Computed values

CuH2K (space group #12), +1% uniaxial strain along [001]
functional: PBEsol
longest H–neighbour distance in the first coordination sphere: 1.699 Å
average strain perpendicular to the loading direction: -0.097 %

CuC2NH2Br (space group #2), +2.4% biaxial strain in the (010) plane
functional: r2SCAN+D3(BJ)
longest H–neighbour distance in the first coordination sphere: 1.083 Å